Simulation summary

ZnSnCd2O4 (Pm), +2.4% biaxial strain in the (001) plane, other dimensions held by r2SCAN+D3(BJ) (remark: doubtful: the gap is so narrow that the bands may be crossed or inverted) -> calculated bandgap 0.07 eV
Ce2SnO6 (P-3m1) by PBE -> calculated bandgap 1.63 eV